Simulation summary

When RbNaZnF₆ (P312, #149) is calculated with PET-MAD-S 1.6 (machine-learned potential), the isotropic shear modulus μ (Hill approximation) is 8.24 GPa, the modulus of elasticity (Hill average) is 22.03 GPa, the C11 is 37.25 GPa, the C12 is 23.36 GPa, the C13 is 15.02 GPa and the C33 is 27.66 GPa.
When Ga3AlSb4 (Amm2) (-1.2% uniaxial strain along [001]) is calculated with SOGGA, the calculated lowest direct bandgap is 0.225 eV.